Computed values

Calculations on LaCu₃Al₂ (P6/mmm, no. 191) with DFT-LDA yield a cell volume per atom of 15.9 Å^3/atom.
Calculations on LaLu₂F₃At₆ (Cm, no. 8) with PET-MAD-S 1.6+D3(BJ) (machine-learned potential) yield a cell volume per atom of 29.6 Å^3/atom.